Simulation summary

At the LAK on r²SCAN geometries level, an O atom (bonded to 3 In; 3.34 Å from the defect) at an O vacancy (charge +2; the missing O was bonded to 1 In, 1 Ga and 1 Zn; nearest metals Zn at 2.3 Å, In at 2.6 Å, Ga at 2.7 Å, Zn at 3.2 Å and In at 3.4 Å) in amorphous InGaZnO4 (remark: such values missed their lab check; a learned potential made the glass) shows a NQCC C_Q for ¹⁷O of 4.61 MHz.